CaNiIn2 (Cmcm), (170) surface, no spin by DFT (r2SCAN) => work function 3.3 eV
Nb₃Mo₂Ru intermetallic (P4/mmm), (1 1 6)-oriented surface by DFT (r2SCAN) => work function 3.8 eV
SrPdGa₃ intermetallic (Cmcm), (1 3 1)-oriented surface by DFT (r2SCAN) => work function 3.8 eV
Mg₂IrGa₃ intermetallic (Cmcm), (1 1 1)-oriented surface by DFT (r2SCAN) => work function 3.8 eV
Mg₂ZrIr₃ intermetallic (P3̄m1), (101̄3)-oriented surface by DFT (r2SCAN) => work function 4.3 eV
Sr₂PdIn₆ intermetallic (P3̄m1), (112̄0)-oriented surface by DFT (r2SCAN) => work function 3.5 eV
L12 LaPd3 (Pm-3m), (211) surface by DFT (r2SCAN) => work function 3.4 eV
Pd4Zn (R-3m), (01-15) surface by r2SCAN+rVV10 => work function 5.1 eV
Sc₃InO (scandium indium oxide) (Pm3̄m), (2 2 1)-oriented surface by DFT (r2SCAN) => work function 3.6 eV
Tb₂NiRh₂ intermetallic (Cmce), (1 1 2)-oriented surface, no spin by DFT (r2SCAN) => work function 3.7 eV
Mg2RhCu3 (R-3m), (01-15) surface by r2SCAN+rVV10 => work function 4.2 eV
Y₃GeS₂(101̄2) (P3̄m1) by r2SCAN+rVV10 => work function 3.1 eV
Sr₃Bi₄ intermetallic (Cmcm), (1 1 3)-oriented surface by DFT (r2SCAN) => work function 3.7 eV
ZrPtGa intermetallic (Pnma), (2 1 0)-oriented surface by DFT (r2SCAN) => work function 4.0 eV
C49 ZrSi₂(0 2 1) by DFT (r2SCAN) => work function 4.8 eV [experiment: ZrSi2 (Cmcm): work function = 3.95 eV]
LaCo₄B (lanthanum cobalt boride) (P6/mmm), (112̄2)-oriented surface by DFT (r2SCAN) => work function 3.4 eV